strontium pyrotantalate (space group Cmc21, No. 36) by r²SCAN → CBM effective mass 0.75 m0
C4H4Cl2 (space group P-1, No. 2), under 6 GPa by vdW-DF-cx → CBM effective mass 0.78 m0
RuGe3O8 (space group Immm, No. 71) by MS2 → CBM effective mass 2.11 m0
greenockite (cadmium(II) sulfide), ε_[1-100] = +1%, uniaxial by mBEEF → CBM effective mass 0.18 m0 [experimental value: unstrained CdS (P63mc): electron mass 0.2 m_e (at Γ)]
B6As5Sb (space group Cm), +2% biaxial strain in the (001) plane by r²SCAN → CBM effective mass 0.29 m0
CaGeCl4 (space group C2/m, No. 12), lattice fixed to that of CaSnCl4 by rev-vdW-DF2 (remark: doubtful) → CBM effective mass 0.85 m0
AsFBr2 (space group Cm, No. 8), lattice fixed to that of AsFCl2 by mTASK (remark: doubtful) → CBM effective mass 0.98 m0
CdTiSeO6 (space group P-31c, No. 163) by mBJ → CBM effective mass 1.21 m0